First-principles data

Calculations on Ni7As (space group Fm-3m) with r2SCAN yield a principal plasma energy ratio ħω_p,mid/ħω_p,max of 1, a fraction of incident solar radiation absorbed by a flat surface of 33 %, a visible light transmittance of a film 10 nm thick of 19 %, a plasmonic FOM (−Re ε/Im ε) at 532 nm of 0.44, a R(532 nm) of 63 % and a reflectance difference between polarizations at 532 nm of 0 points.
With r²SCAN+rVV10, we obtain for HgSnS (space group Cmme, No. 67) a principal plasma energy ratio ħω_p,mid/ħω_p,max of 0.75, a fraction of incident solar radiation absorbed by a flat surface of 52 %, a visible light transmittance of a film 10 nm thick of 21 %, a plasmonic FOM (−Re ε/Im ε) at 633 nm of 0.00, a R(633 nm) of 46 % and a reflectance difference between polarizations at 633 nm of 16 points.